{"formula": "Na4MoO5", "sg": "P-1", "xc": "r2SCAN", "net spin moment [μB per atom]": 0.00}
{"formula": "V4C3N", "sg": "Pm-3m, No. 221", "xc": "r2SCAN", "net spin moment [μB per atom]": 0.00}
{"formula": "Ca4Ni3O10", "sg": "P2_1/c, No. 14", "xc": "r2SCAN", "net spin moment [μB per atom]": 0.00}
{"formula": "La16CoTe15", "sg": "Im-3m, No. 229", "xc": "r2SCAN+rVV10", "net spin moment [μB per atom]": 0.00}